DFT results

- amorphous GaZnO_x (Ga/Zn = 1/5), O atom (bonded to 4 Zn; 3.72 Å from the defect) at an O vacancy holding one H (charge -1; as H on metal; the missing O was bonded to 1 Ga and 3 Zn; nearest metals Ga at 1.7 Å, Zn at 1.8 Å, Zn at 2.3 Å, Zn at 2.6 Å and Zn at 3.1 Å): r²SCAN (remark: not checked against measurements; a learned potential made the glass; it may ionize in a larger cell; metals trap two of the electrons, and in HSE06 such forms are almost never as stable as charge +1; without the cell's charged background, about 0.2 eV higher per unit of positive charge; with the core hole its sign may differ) initial-state O 1s core-level binding energy shift relative to the O average in the defect-free film -0.17 eV, O 1s binding energy shift in the initial-state approximation, relative to the same atom without the defect -0.06 eV
- alpha-GaN, complex of an aluminum substitutional on gallium and a lithium substitutional on gallium, charge -1, spin 1/2, about C1 symmetry, nucleus: Al with 4 N at 1.83 to 1.92 Å, part of the defect, 3.87 Å from the atom with the most spin: PBEsol on HSE06 geometries (remark: the isotropic part lacks core polarization) isotropic component of the aluminum-27 hyperfine interaction -2.10 MHz, ²⁷Al dipolar hyperfine coupling b (A∥ = a_iso + 2b) 0.22 MHz
- sapphire (Al2O3), complex of a calcium substitutional on aluminum and hydrogen at an interstitial site, charge-state-specific ground-state geometry: HSE06 (remark: the supercell may bias an open shell's anisotropy; not checked against measurements) (+1/0) charge transition level above the VBM at -1.5% hydrostatic volume change 0.724 eV, (+1/0) charge transition level above the VBM at +1.5% hydrostatic volume change 0.704 eV, defect level E(+1/0) − Ev, (001) biaxial strain of -2% 0.670 eV, defect level E(+1/0) − Ev, (001) biaxial strain of +2% 0.538 eV, thermodynamic transition level (+1/0) relative to the valence band maximum, uniaxial stress along [100] giving -1% strain, energetically preferred orientation 0.727 eV, thermodynamic transition level (+1/0) relative to the valence band maximum, uniaxial stress along [100] giving +1% strain, energetically preferred orientation 0.704 eV
- HfN (space group Fm-3m, no. 225), palladium substitutional on hafnium, element-rich limits at μi = μi(pure element) or where a vacancy formation energy reaches zero, other compounds neglected: optB86b-vdW on r²SCAN geometries (remark: not checked against measurements) Pd impurity formation energy in the Hf-rich limit, referenced to bulk Pd 3.61 eV, Pd impurity formation energy in the N-rich limit, referenced to bulk Pd 1.96 eV